GaFeMo (100) surface (I4mm), 7.1 Å thick layer
functional: DFT (PBEsol)
remark: doubtful
work function: 4.07 eV

ordered In0.5Ga0.5N (P3m1), neutral native Ga interstitial, 48-atom supercell, referenced to the pure elements
functional: PBE+D3(BJ)
remark: doubtful: it includes the strain energy of another functional's geometry
formation energy: 5.22 eV

boron nitride (Fmm2), 2D slab, 1 layer thick
functional: revPBE
ionization potential: 5.71 eV

ordered MgPbS0.5Se1.5 (P1), neutral S vacancy (next to 3 Mg and 3 Pb), 32-atom supercell, referenced to the pure elements
functional: DFT (PBEsol)
formation energy: 2.62 eV

lanthanum aluminum oxide (Imma)
functional: r2SCAN meta-GGA
lattice constant a: 5.355 Å
lattice constant b: 7.565 Å
lattice constant c: 5.370 Å

AlGa2Sb3 (11-20) surface (P3m1), 8.8 Å thick layer
functional: HSE06@PBE
ionization potential: 4.95 eV

ordered Sn0.25Si0.75 (Pmma), Sn-site Ga, x_Ga = 25%
functional: DFT-LDA
density of states within about 0.4 eV of the Fermi level: 0.085 states/eV per atom

Ga4AlSbAs4 (Cm)
functional: DFT (PBE)
energy of mixing from Ga4AlSb5 and Ga4AlAs5 in the Imm2 structure: 8.889 meV/atom